clean copper (111) surface, ordered monolayer of the alkyne C8H6 (R-C≡CH → RCC* + ½ H2, R = phenyl), 2-molecule cell, 5.21 molecules/nm²; r2SCAN+rVV10 on rev-vdW-DF2 geometries (remark: not checked against measurements); monolayer formation energy per molecule from the uncoated substrate and the vapor (negative values favorable) -1.25 eV; work function of the surface without the monolayer 4.97 eV